DFT (PBEsol) predicts that a 2D sheet of ZnCl₂ has an ionization energy of 7.73 eV.
DFT (PBEsol) gives a sheet of Bi2Te3 (+3% uniaxial strain along a shortest lattice vector) an ionization energy of 5.46 eV.